Computed values

Task: estimate the harmonic transition-state theory on optB88-vdW//rev-vdW-DF2 result for the reaction chain-C6* → 2 CCC* on Ru/Si-terminated CsCl-type RuSi(110) (chain-C6: a chain of bare carbon atoms) (remark: the same calculation in rev-vdW-DF2 missed its lab check on barriers).
Answer: log10 of the forward rate constant in s⁻¹ (200 °C) -6.5, log10 of the forward rate constant in s⁻¹ (300 °C) -3.2, log10 of the forward rate constant in s⁻¹ (400 °C) -0.8 and log10 of the backward rate constant in s⁻¹ (300 °C, per site at unit coverages) 5.2

Q: What does r²SCAN+rVV10 give for one Cl2 molecule in organosilicate glass (SiCOH) with one methyl group to three Si (modelled as Si30C10O55H30) (at one cell's bottleneck, centred 0.96 Å from the nearest atom of the undisturbed glass, closest contact Cl to H 2.58 Å, at the transition state) (remark: the glass is a bond-switching model; a lower path may be missing)?
A: The Bader charge of the molecule is 0.00 e, the bond length in the molecule is 1.978 Å, the largest displacement of an atom of the glass is 3.42 Å and the strain energy of the glass is 0.59 eV.

Task: estimate the r²SCAN ΔSCF on r²SCAN+rVV10 geometries result for a surface O atom (bonded to H, and to Si of the adsorbate; accepting an H bond from O, donating an H bond to O; 0.9 Å above the adsorbate-free surface's top heavy atom) beside reacted SiF2 (turned into F2HOSi (with OH from the slab, on Si)) on SiO₂(101) (α-cristobalite, single SiOH: 4.9 nm⁻²) (coverage 0.61 per nm²) (remark: its lab check passed, but had no case like this; other products may be lower).
Answer: core-level O 1s binding energy (from the vacuum level of the adsorbate-free surface, calibrated to one measured line) 538.48 eV, core-level O 1s binding-energy shift (relative to the substrate's own line) 0.51 eV, initial-state part of the O 1s shift (relative to the substrate's own line) 0.21 eV and final-state (screening) part of the O 1s shift (relative to the substrate's own line) 0.30 eV

Task: estimate the r²SCAN-D4//ωB97X-D3(BJ) result for gaseous Pt(CO)2(PH3) (name: dicarbonyl(phosphine)platinum) (remark: not checked against measurements).
Answer: vertical ionization energy 8.47 eV, adiabatic ionization energy 7.78 eV, vertical electron affinity 0.75 eV, adiabatic electron affinity 1.02 eV and anion vertical detachment energy 1.04 eV

Q: What does r²SCAN give for an O atom (bonded to 2 In and 1 Ga; 3.40 Å from the defect) at interstitial H (charge +1; as a hydroxyl; nearest metals Ga at 2.5 Å, Zn at 2.6 Å, In at 2.8 Å, In at 2.8 Å and In at 3.0 Å) in amorphous indium gallium zinc oxide with an atomic ratio of In:Ga:Zn = 2:2:1 (remark: not checked against measurements; a learned potential made the glass; without the cell's charged background, about 0.2 eV higher per unit of positive charge; with the core hole its sign may differ)?
A: The initial-state O 1s binding-energy shift (relative to its element's mean in the defect-free film) is -0.10 eV and the initial-state O 1s binding-energy shift (relative to the same atom without the defect) is 0.10 eV.

Q: What does PBE0-D3(BJ)/SMD//B3LYP-D4 give for the aqueous cleavage of the Si-N bond of Si(NH2)2-NH in the ring Si(NH2)2NH(SiH2NH) (a cluster model of silicon nitride) by HF2⁻ (3 further explicit waters, etchant at 1 mol/L, associative path) (remark: this method missed its lab check)?
A: The Gibbs energy of the reactant complex relative to the separated reactants (25 °C) is 24.7 kJ/mol, the Gibbs energy of the first transition state relative to the separated reactants (Si-F forms, 25 °C) is 43.0 kJ/mol, the Gibbs energy of the first intermediate relative to the separated reactants (adduct, 25 °C) is -22.7 kJ/mol, the Gibbs energy of the second intermediate relative to the separated reactants (adduct, 25 °C) is -39.9 kJ/mol and the Gibbs energy of the product complex relative to the separated reactants (25 °C) is -103.4 kJ/mol.

Q: What does r²SCAN on HSE06 geometries give for a Mg–vacancy defect pair (Mg_In–V_In) in c-In₂O₃ (charge 0, spin 1, on the In site with 6 O at a mean 2.18 Å and the In site with 6 O at a mean 2.19 Å, about C1 symmetry, nucleus: O with 3 In at 2.07 to 2.15 Å, 2.82 Å from the atom with the most spin)?
A: The quadrupole coupling eQVzz/h of ¹⁷O is 5.15 MHz and the net spin on the atom (in its Voronoi cell) is 0.053 electrons.

Q: What does harmonic transition-state theory on r²SCAN+rVV10//rev-vdW-DF2 give for the transfer of one H atom from adsorbed cyclo[CH₂CHCHCHCHCH] to the Ru(0001) surface to leave adsorbed C₆H₆ (remark: the same calculation in rev-vdW-DF2 missed its lab check on barriers)?
A: The log10 of the forward rate constant in s⁻¹ (200 °C) is 9.0, the log10 of the forward rate constant in s⁻¹ (300 °C) is 9.8, the log10 of the forward rate constant in s⁻¹ (400 °C) is 10.3 and the log10 of the backward rate constant in s⁻¹ (300 °C, per site at unit coverages) is 2.0.